Computed values

We ran GGA-PBEsol on RhZn2Ga (space group P21/m) (-1% biaxial strain in the (001) plane) and found that its volume is 14 Å^3/atom.
When FHNiO (space group No. 160) (spins parallel) is calculated with r²SCAN, the largest atomic spin magnetic moment is 1.723 μ_B.
When HfNi₇ (space group No. 187) is calculated with GGA-PBEsol, the electronic density of states near the Fermi level (within about 0.2 eV) is 1.537 states/eV per atom, the electron spin polarization in an energy window around E_F is -45.12 %, the polycrystalline shear modulus in the Voigt-Reuss-Hill approximation is 72.01 GPa, the isotropic Young's modulus in the Voigt–Reuss–Hill (VRH) scheme is 193.8 GPa, the elastic modulus C11 is 305.0 GPa and the elastic modulus C12 is 169.3 GPa.
When CuGa₂NiPd₄ (space group No. 123) is calculated with MS1, the electronic density of states near the Fermi level (within about 0.2 eV) is 0.459 states/eV per atom.
When C8H26Al2N4 (space group P-1) (at 3 GPa) is calculated with r2SCAN+D3(BJ) (remark: doubtful), the harmonic average of the effective mass of holes over crystal directions is 3.036 m₀.
We ran PET-MAD-S 1.6 (machine-learned potential) on Au₂K₂SnTe₄ (space group No. 21) and found that its E_f is -0.5 eV/atom.
We ran r2SCAN+D3(BJ)-ATM on Si2C3 (space group Imma) (remark: doubtful: the k-mesh, or the interpolation on it, may be too coarse) and found that its electronic density of states near the Fermi level (within about 0.2 eV) is 0.197 states/eV per atom.
We ran MACE-MPA-0 (machine-learned potential) on F₄K₂O₂Os (space group No. 12) and found that its polycrystalline shear modulus in the Voigt-Reuss-Hill approximation is 8.64 GPa, its isotropic Young's modulus in the Voigt–Reuss–Hill (VRH) scheme is 22.22 GPa, its Hill-averaged Poisson ratio is 0.286, its speed of sound (longitudinal, polycrystalline) is 2.637 km s⁻¹, its transverse acoustic velocity v_T in polycrystalline form is 1.444 km s⁻¹ and its θ_D from the mean sound velocity is 187.3 K.
We ran GGA-PBEsol on Fe₇Nb₆ (space group No. 166) (at 4 GPa) and found that its electronic density of states near the Fermi level (within about 0.4 eV) is 1.196 states/eV per atom, its electron spin polarization in an energy window around E_F is -7.38 % and its largest atomic spin magnetic moment is 1.154 μ_B.
When C₁₂H₈N₂O₄ (space group No. 2) (at 2 GPa) is calculated with DFT-LDA (remark: doubtful), the harmonic average of the effective mass of holes over crystal directions is 5.448 m₀.
When F₆RhTl₂ (space group No. 225) is calculated with rev-vdW-DF2, the net magnetic moment μ is 0.1 μ_B/atom.
We ran MACE-MPA-0 (machine-learned potential) on Pt3SnSb2 (space group Cmcm) and found that its E_f is -0.5 eV/atom.
We ran GGA-PBEsol on AgAuNa₂Te₂ (space group No. 187) and found that its B_0 is 34 GPa.
When LaLuO3 (space group Pm-3m) is calculated with r²SCAN, the volume is 15 Å^3/atom.
We ran r²SCAN on AlIn₃P₂Sb₂ (space group No. 156) (+1% biaxial strain in the (10-10) plane) and found that its energy relative to the unstrained structure is 1.773 meV atom⁻¹ and its mean in-plane stress σ_∥ (positive = tensile) is 1.034 GPa.
We ran PET-OMat-S (machine-learned potential) on BaLi₄Sb₂ (space group No. 166) and found that its volume is 25 Å^3/atom.